First-principles data

According to r²SCAN, the 99Ru Mössbauer spectrum of La2RuGe3 (Fmmm) has an isomer shift against Ru metal (Ru) of -0.30 mm/s, a quadrupole coupling (Ru) of 0.83 mm/s, a field gradient Vzz (Ru) of 10.7 ×10²¹ V/m² and a field gradient's asymmetry (Ru) of 0.18.